First-principles data

Within hybrid DFT (HSE06), FeB in P-6m2, no. 187 (+1.5% uniaxial strain along [1-100], other dimensions held) is found to have a density of states within about 0.2 eV of the Fermi energy of 0.279 states/eV per atom, a mean magnitude of the group velocity on the Fermi surface of 5.606 10⁵ m/s, an E(ε) − E(0) of 2.986 meV/atom and a stress along the uniaxial loading direction (positive for tension) of 7.998 GPa.

Au<sub>2</sub>Mg in P6<sub>3</sub>/mmc, no. 194 was studied in SevenNet-l3i5 (machine-learned potential), where its G<sub>VRH</sub> equals 9.95 GPa, its VRH-averaged elastic modulus E equals 28.83 GPa, its elastic stiffness constant C<sub>11</sub> equals 111.1 GPa, its elastic stiffness constant C<sub>12</sub> equals 92.99 GPa, its elastic stiffness constant C<sub>13</sub> equals 73.64 GPa and its elastic stiffness constant C<sub>33</sub> equals 152.4 GPa.